Computed values

When AlHfTaO6 (space group P42nm) is calculated with r²SCAN, the mean atomic volume is 11.0 Å^3/atom.
When HfPtSe$_8$Zr$_2$ (space group C2/m) is calculated with rev-vdW-DF2, the mean atomic volume is 24.2 Å^3/atom.